Calculated properties

At the r²SCAN+rVV10 level, CaLa2YTe4 (space group P2/m) shows a V_zz at the Ca nucleus of 0.04 ×10²¹ V/m², a V_zz at the Y nucleus of -0.53 ×10²¹ V/m² and an Y quadrupolar asymmetry parameter η_Q of 0.04.

At the r²SCAN+rVV10 level, RbH2SI (space group Pmma) shows a formation enthalpy of -0.8 eV atom⁻¹.

According to DFT-r2SCAN, Mn4Sb3Te (space group P-6m2) has a N(E_F) of 0.37 per eV per atom.

According to DFT-r2SCAN, Ti3N (space group P6322) has a d_NN(Ti–N) of 2.07 Å.